First-principles data

hydroxylated (0001) surface of wurtzite ZnO with 5.6 bridging OH groups per nm², reaction [C4H9S]* + HfCl4 → Cl* + [C4H9S]HfCl3* at a full inhibitor layer of butanethiol (bound by BuSH + OH* → C4H9S* + H2O; 5.5 per nm²), 1.44 nm² slab cell, gas phase at 10 Pa by transition-state theory on rev-vdW-DF2//r²SCAN+rVV10 (remark: not checked against measurements; from a constrained structure, not a true saddle; the polar slab has an unscreened field; the top may be a constrained point on the way into the layer; the top of the way in, as none of the reaction's own was located; with estimated vibrations) -> Arrhenius activation energy of the reaction from the adsorbed state at 250 °C 2.49 eV, log10 of the forward rate constant from the adsorbed state (s⁻¹) at 250 °C -12.3, log10 of the forward turnover frequency in s⁻¹ at 250 °C, neglecting the reverse reaction -23.0
clean tungsten (110) surface, reaction Hf(NMe2)4 → C8H23HfN4* + H* (by C-H scission; Hf(NMe2)4 = tetrakis(dimethylamido)hafnium) at a full inhibitor layer of dichlorodimethylsilane (bound by SiMe2Cl2 → SiC2H6* + 2 Cl*; 2.0 per nm²), 1.48 nm² slab cell, gas phase at 10 Pa by transition-state theory on optB88-vdW//r²SCAN+rVV10 (remark: not checked against measurements; the inhibitors move aside, over an unknown barrier; with estimated vibrations) -> Arrhenius activation energy of the reaction from the adsorbed state at 250 °C 0.38 eV, log10 of the forward rate constant from the adsorbed state (s⁻¹) at 250 °C 4.8, log10 of the reverse rate constant in s⁻¹ at 250 °C 7.9, log10 of the reaction probability per surface collision at 250 °C -6.5